DFT results

When the (100) surface of IrO2 in P42/mnm (9.1 Å film) is calculated with GGA-PBE, the ⟨d$_{NN}$⟩ is 1.963 Å, the slab thickness d between the centres of the outermost atoms is 8.772 Å and the minimum atomic pair distance r$_{min}$ is 1.952 Å.
We ran GGA-PBE on the (11-20) surface of PtSeTe in P-3m1 (7.8 Å film) and found that its ⟨d$_{NN}$⟩ is 2.562 Å, its slab thickness d between the centres of the outermost atoms is 6.587 Å and its minimum atomic pair distance r$_{min}$ is 2.431 Å.
We ran LDA on the (010) face of orthorhombic palladium disulfide in Pbca (film thickness 11.2 Å) and found that its ⟨d$_{NN}$⟩ is 2.141 Å, its slab thickness d between the centres of the outermost atoms is 9.840 Å and its minimum atomic pair distance r$_{min}$ is 2.052 Å.
When the (11$\bar{2}$0) face of trigonal AlBN$_{2}$ in P3m1 (film thickness 7.1 Å) is calculated with GGA-PBE, the ⟨d$_{NN}$⟩ is 1.630 Å, the slab thickness d between the centres of the outermost atoms is 6.370 Å and the minimum atomic pair distance r$_{min}$ is 1.415 Å.
We ran GGA-PBEsol on the (010) face of orthorhombic Al$_{2}$N$_{5}$Sc$_{3}$ in Immm (film thickness 4.4 Å) and found that its ⟨d$_{NN}$⟩ is 2.076 Å, its slab thickness d between the centres of the outermost atoms is 2.350 Å and its minimum atomic pair distance r$_{min}$ is 2.011 Å.
When the (100) face of orthorhombic GePt$_{2}$Si in Pmn2$_{1}$ (film thickness 3.6 Å) is calculated with LDA, the ⟨d$_{NN}$⟩ is 2.421 Å, the slab thickness d between the centres of the outermost atoms is 2.963 Å and the minimum atomic pair distance r$_{min}$ is 2.385 Å.
We ran GGA-PBEsol on the (100) surface of RbGeCl3 in P21/m (21.9 Å film) and found that its ⟨d$_{NN}$⟩ is 2.522 Å, its slab thickness d between the centres of the outermost atoms is 20.20 Å and its minimum atomic pair distance r$_{min}$ is 2.309 Å.
We ran GGA-PBEsol on the (100) face of orthorhombic LaSn$_{2}$ in Cmmm (film thickness 6.8 Å) and found that its ⟨d$_{NN}$⟩ is 3.213 Å, its slab thickness d between the centres of the outermost atoms is 4.895 Å and its minimum atomic pair distance r$_{min}$ is 3.167 Å.